DFT results

At the PBEsol, with HSE06's band energies level, CuZn<sub>2</sub>AlTe<sub>4</sub> in I-42m, tetragonal shows a weighted electron mobility of 59 cm²/(V s) and a c-axis electron mobility (tetragonal, trigonal or hexagonal) of 1200 cm²/(V s).